According to MS-PBEl, Pb substituting for Al in ZnCrAlS4 [Imma] (1 in 4) (remark: doubtful: it includes the strain energy of another functional's geometry) has a substitution energy of 3.56 eV.

According to PET-OMAD-S (machine-learned potential), tetragonal PtAu<sub>4</sub>Ag<sub>4</sub> [I4/mmm] has a volume of 16.5 Å³ per atom.

At the DFT-LDA level, tetragonal Au<sub>8</sub>In [I4/mmm] (remark: doubtful: it includes the strain energy of another functional's geometry) shows an energy of formation of -0.05 eV per atom.

According to r2SCAN+SOC, tetragonal CaMgLa<sub>2</sub> (110) [P4mm] (slab thickness = 7.8 Å) has a work function of 2.85 eV.

At the WC level, monoclinic MnNi<sub>4</sub>Si<sub>4</sub>Ge<sub>2</sub> [C2] shows a net moment of 0.36 μB per atom.

According to OFR2, UWN4 [P4/mmm] has a volume of 10.9 Å³ per atom.

According to HSE12s, the (001) surface of CaLaAgTe3 [P21/m] (9.5 Å film) has a computed band gap of 1.48 eV.

According to GGA-PBEsol, orthorhombic WAlO<sub>4</sub> (100) [Cmmm] (slab thickness = 12.7 Å) has a work function of 7.18 eV.

According to HSE06 hybrid DFT, the point defect P<sub>Se</sub> (site 3 of 4) in orthorhombic TiMo<sub>3</sub>Se<sub>8</sub> [Pmm2] (1-in-16 replacement) has a density of states within about 0.4 eV of the Fermi level of 0.273 states/eV per atom.

At the PBE0 level, a neutral vanadium interstitial in trigonal NaSrVF<sub>6</sub> [P312] (supercell of 27 atoms) shows a computed widest gap near the Fermi level of 2.788 eV, a computed gap between filled and empty levels of 0.000 eV, a net spin moment of the cell of 11 μB and a largest spin moment on one atom of 2.458 μB.

At the r2SCAN meta-GGA level, trigonal ZrVI<sub>6</sub> [P-31m] (remark: not the ground state) shows a largest spin moment on one atom of 2.647 μB.

According to DFT-LDA, Zn substituting for Au (next to 7 In and 1 Sb) in Au3In4Sb2 [P3m1] (1 in 12) has a density of states within about 0.4 eV of the Fermi level of 0.360 states/eV per atom.

According to r2SCAN+rVV10, tetragonal Ca<sub>3</sub>CuN<sub>2</sub>S [P4/mmm] has a computed band gap of 0.00 eV.

According to GGA-PBEsol, the neutral point defect Sr<sub>i</sub> in monoclinic Sr<sub>2</sub>CaPt<sub>8</sub>Pd [C2/m] (vs. pure elements, 36 atoms/cell) has a defect formation energy of 1.45 eV.

At the r2SCAN meta-GGA level, monoclinic Cs<sub>2</sub>SrSn<sub>2</sub>Se<sub>4</sub> (010) [C2/m] (slab thickness = 6.3 Å) (remark: doubtful: the cells may differ in a second way, such as a distortion that only some of them made, so their differences needn't come from the stated change) shows a surface energy of 0.36 J/m².

According to r2SCAN meta-GGA, the point defect P<sub>Si</sub> (site 1 of 9) in monoclinic SnGe<sub>6</sub>Si<sub>9</sub> [Pm] (1-in-18 replacement) has a substitution energy of 0.38 eV.

According to r2SCAN meta-GGA, orthorhombic RuPt<sub>5</sub> [Amm2] (remark: doubtful: a missing or small moment may come from starting with too little spin, or none) has an energy of formation of 0.09 eV per atom.

According to DFT-LDA, hexagonal TaZn<sub>3</sub> (0001) [P6<sub>3</sub>/mmc] (slab thickness = 15.5 Å) has a density of states within about 0.2 eV of the Fermi level of 0.580 states/eV per atom.

According to r2SCAN+SOC, tetragonal KRh<sub>2</sub>As<sub>2</sub> (101) [I4/mmm] (slab thickness = 11.4 Å) (remark: doubtful: it includes the strain energy of another functional's geometry) has a surface energy of 0.94 J/m².

According to HSE06 hybrid DFT, Au substituting for Zn (next to 2 Ag, 2 Ti and 8 Zn) in TiAgZn6 [P4/mmm] (1 in 24) has a density of states within about 0.4 eV of the Fermi level of 0.293 states/eV per atom.

At the HISS level, monoclinic CrFe<sub>2</sub>Pd<sub>8</sub> (001) [C2/m] (slab thickness = 11.6 Å) (remark: not the ground state) shows a density of states within about 0.2 eV of the Fermi level of 0.261 states/eV per atom, a spin polarisation near the Fermi level of -18.45 % and a largest spin moment on one atom of 3.637 μB.

At the HSE06 hybrid DFT level, trigonal Hf<sub>6</sub>CuAs<sub>2</sub> [P31m] shows a density of states within about 0.4 eV of the Fermi level of 0.502 states/eV per atom.

According to OFR2, the neutral point defect Pb<sub>Cd</sub> (next to 2 Se and 2 Te) in orthorhombic PbCd<sub>3</sub>Se<sub>3</sub>Te [Pmm2] (vs. pure elements, 32 atoms/cell) (remark: doubtful: it includes the strain energy of another functional's geometry) has a defect formation energy of 0.75 eV.

According to HSE06 hybrid DFT, monoclinic Ge<sub>2</sub>Si<sub>5</sub>C (010) [Cm] (slab thickness = 3.7 Å) has a computed band gap of 0.58 eV.